| Formula | Case | Theory | Electron affinity (EA) [eV] |
|---|---|---|---|
| LiO2Cl | nanosheet | DFT-LDA | 0.93 |